At the transition-state theory on rev-vdW-DF2//r²SCAN+rVV10 level, the etch step (*O)2SiF2 + CF3(g) → (*O)SiF2(CF3) + *O• (CF3• breaking the Si-O back bond, from the Si side) on a-SiO2 with a surface fluorine concentration of 4.1 at./nm² (at a site with one Si that starts bonded to F at 1.56, F at 1.58, O at 1.60 and O at 1.61 Å, whose 1.61 Å bond breaks, 1.45 nm² cell) (remark: r2SCAN+rVV10 missed its lab check on barriers; a lower path may exist; one patch of a glass that a learned potential made; one site of one small amorphous model; semilocal DFT tends to lower or remove radicals' barriers; the surface is metastable, as it has a lower form) shows a log10(k/s⁻¹) for barrier crossing from the adsorbed state at 25 °C of -31.7, a log10(k/s⁻¹) for barrier crossing from the adsorbed state at 250 °C of -13.0 and a log10(k/s⁻¹) for barrier crossing from the adsorbed state at 600 °C of -3.0.